With hybrid DFT (HSE06), we obtain for the (Mg_Al–Mg_Al) defect complex in alpha-Al2O3 (charge 0, spin 1, about Ci symmetry, nucleus: O with 3 Al at 1.85 to 1.93 Å and 1 Mg at 2.04 Å, 2.55 Å from the atom with the most spin, mean of 2 alike) a principal ¹⁷O hyperfine value (smallest in size) of 1.03 MHz, a principal ¹⁷O hyperfine value (middle in size) of 1.16 MHz, a principal ¹⁷O hyperfine value (largest in size) of -11.4 MHz and a core-polarization part of the isotropic ¹⁷O hyperfine coupling of 3.31 MHz.
Calculations on the (C_O–Ta_Hf) defect complex in monoclinic HfO2 (charge 0, spin 1/2, on the O site with 4 Hf at a mean 2.20 Å, about C1 symmetry, nucleus: O with 3 Hf at 2.04 to 2.15 Å, 2.9 Å from the atom with the most spin) with hybrid DFT (HSE06) (remark: this charge is never the stable one) yield a principal ¹⁷O hyperfine value (smallest in size) of -4.41 MHz, a principal ¹⁷O hyperfine value (middle in size) of -4.54 MHz, a principal ¹⁷O hyperfine value (largest in size) of -17.0 MHz and a core-polarization part of the isotropic ¹⁷O hyperfine coupling of 3.24 MHz.